Simulation summary

According to PET-MAD-S 1.6 (machine-learned potential), Ga4SiGe3P4 in #8 has a Debye temperature ΘD from the average sound velocity of 398.5 K.
According to DFT (PBEsol), KRhTe2 (potassium rhodium telluride) in #164 has a Debye temperature ΘD from the average sound velocity of 226.2 K.
According to DFT (PBEsol), LaPdSi (lanthanum palladium silicide) in #187 has a Debye temperature ΘD from the average sound velocity of 222.6 K.
At the DFT (PBEsol) level, Pt2PdAl in Fmmm shows a Debye temperature ΘD from the average sound velocity of 298.3 K.
At the DFT (PBEsol) level, LuScSe2 (lutetium scandium selenide) in #166 shows a Debye temperature ΘD from the average sound velocity of 273.0 K.
According to DFT (PBEsol), SrMg3O4 (strontium magnesium oxide) in #65 has a Debye temperature ΘD from the average sound velocity of 655.6 K.
At the DFT (PBEsol) level, Na3CdH5 (sodium cadmium hydride) in #140 shows a Debye temperature ΘD from the average sound velocity of 330.8 K.
At the HSE06 hybrid DFT level, KLaIn2Br6 in R3 shows a Debye temperature ΘD from the average sound velocity of 90.91 K.
According to PET-OMAD-S (machine-learned potential), GaAlAsSb in Pmc21 has a Debye temperature ΘD from the average sound velocity of 283.8 K.
According to DFT (PBEsol), intermetallic V6Mo3ZnW2 in #71 has a Debye temperature ΘD from the average sound velocity of 393.2 K.
At the DFT (PBEsol) level, intermetallic HfZrLiZn in #99 shows a Debye temperature ΘD from the average sound velocity of 253.2 K.
According to DFT (PBEsol), ordered AgTe0.25S1.75 in #1 has a Debye temperature ΘD from the average sound velocity of 184.9 K.